| Compound | Symmetry | Functional | Remark | Heat of formation [eV atom⁻¹] |
|---|---|---|---|---|
| monoclinic Ag2SiTe3 | C2/c, #15 | PET-OMat-S (machine-learned potential) | - | 0.03 |
| tetragonal TaNbWMo | I4/mmm, #139 | r²SCAN+SOC | - | -0.11 |
| trigonal BaLaIr | P3m1, #156 | r²SCAN | - | -0.46 |
| KZn2AlS4 | I-42m | vdW-DF-cx | doubtful: it includes the strain energy of another functional's geometry | -1.04 |
| cubic ScZrRuRh | F-43m, #216 | MACE-MPA-0 (machine-learned potential) | - | -0.80 |
| tetragonal Y3PdGa2 | P4/mmm, #123 | LDA | doubtful: it includes the strain energy of another functional's geometry | -0.71 |
| trigonal In4NP2Sb | P3m1, #156 | r²SCAN+SOC | - | -0.06 |
| tetragonal barium gallate | I41/a, #88 | HSE06 | - | -1.97 |
| orthorhombic Ba2Sr2Li3AgAs4 | Imm2, #44 | MS1 | doubtful: it includes the strain energy of another functional's geometry | -1.02 |
| HfNbAg | P4/nmm | PBEsol | - | -0.10 |
| tetragonal ZrTiSi | I4/mmm, #139 | HSE06 | - | -0.82 |
| monoclinic Cs3At2IBr3Cl3 | Cm, #8 | r²SCAN | - | -1.37 |
| tetragonal CuNi4Al5 | P4/mmm, #123 | HSE06 | - | -0.63 |
| MgMn3AuSn | R3m | PBEsol | not the ground state; doubtful | 0.20 |
| monoclinic In2Al5N4As3 | Cm, #8 | optB86b-vdW | doubtful: it includes the strain energy of another functional's geometry | -0.58 |
| tetragonal YPt2Pd | P4/mmm, #123 | N12 | - | -0.93 |